Simulation summary

Compound & Symmetry & System & Method & Calculated direct band gap [eV] & E$_{strained}$ − E$_{unstrained}$ [meV per atom] & σ$_{uniaxial}$ (tensile > 0) [GPa] \\
\hline
Cs$_{5}$AgCl$_{4}$ & #139 & +0.8% strain applied along the [001] axis & HSE06 & 1.888 & 0.192 & 0.163 \\